With r2SCAN, we obtain for a near-interface Si dangling bond backed by three C, SiO2 on 4H-SiC(11-20) (0.8 Å into the 4H-SiC from interface 2, total charge 0, reaction: Si-H → H in one of that atom's back bonds) (remark: one path at one site in one model; an end point may not be fully relaxed; only H's modes are counted; the same calculation in HSE06 missed its lab check) a zero-point energy of the transition state minus that of the reactant state, with hydrogen of -0.071 eV, a ZPE(TS) − ZPE(initial state), D isotope of -0.050 eV, a zero-point vibrational energy correction to the reverse activation barrier, ordinary hydrogen (¹H) of -0.089 eV, a change in reverse barrier height due to zero-point energy, D case of -0.063 eV, a ΔZPE of reaction for H of 0.018 eV and a difference in zero-point energy between products and reactants, with deuterium of 0.013 eV. With r2SCAN, we obtain for a near-interface O vacancy in interface model 2 of SiO2 on Si(001) (1.4 Å into the amorphous SiO2 from interface 1, total charge +1, reaction: Si-H-Si → Si-Si + H on a nearby anion) (remark: one path at one site in one model; only H's modes are counted; not checked against measurements) a zero-point energy of the transition state minus that of the reactant state, with hydrogen of -0.066 eV, a ZPE(TS) − ZPE(initial state), D isotope of -0.046 eV, a zero-point vibrational energy correction to the reverse activation barrier, ordinary hydrogen (¹H) of -0.167 eV, a change in reverse barrier height due to zero-point energy, D case of -0.118 eV, a ΔZPE of reaction for H of 0.101 eV and a difference in zero-point energy between products and reactants, with deuterium of 0.072 eV. With r2SCAN, we obtain for near-interface regular oxygen atom, a-SiO2 on a-InGaZnO4 (3.3 Å into the amorphous InGaZnO4 from interface 1, total charge +1, reaction: O-H → H on another O, sought towards the channel's middle) (remark: one path at one site in one model; the products have a lower arrangement; only H's modes are counted; not checked against measurements) a zero-point energy of the transition state minus that of the reactant state, with hydrogen of -0.149 eV, a ZPE(TS) − ZPE(initial state), D isotope of -0.106 eV, a zero-point vibrational energy correction to the reverse activation barrier, ordinary hydrogen (¹H) of -0.145 eV, a change in reverse barrier height due to zero-point energy, D case of -0.102 eV, a ΔZPE of reaction for H of -0.005 eV and a difference in zero-point energy between products and reactants, with deuterium of -0.003 eV. With r2SCAN, we obtain for a Si dangling bond (backed by three Si, a centre of the Pb family) near the interface of SiO2 on Si0.75Ge0.25(110) strained to the silicon lattice (0.9 Å into the Si0.75Ge0.25 from interface 1, total charge 0, reaction: Si• + HF → Si-F + H) (remark: one path at one site in one model; the released atom ends up bonded, not free; only H's modes are counted; not checked against measurements) a zero-point energy of the transition state minus that of the reactant state, with hydrogen of -0.238 eV, a ZPE(TS) − ZPE(initial state), D isotope of -0.169 eV, a zero-point vibrational energy correction to the reverse activation barrier, ordinary hydrogen (¹H) of -0.091 eV, a change in reverse barrier height due to zero-point energy, D case of -0.064 eV, a ΔZPE of reaction for H of -0.148 eV and a difference in zero-point energy between products and reactants, with deuterium of -0.104 eV.